Simulation summary

Q: What does HSE06 on r2SCAN geometries give for In2O3 in the Ia-3 structure with 3.12% substitution of In by W (9.5×10²⁰ cm⁻³) (periodic array of neutral dopants, site beside 6 O, at the undoped r2SCAN lattice, site symmetry 2, no spin-orbit coupling) (remark: not checked against measurements; another form is close in energy, and other methods may prefer it)?
A: The projection of the CBM state onto W is 3.2 % and the spin splitting at the bottom of the conduction band (E_minority − E_majority) is 0.154 eV.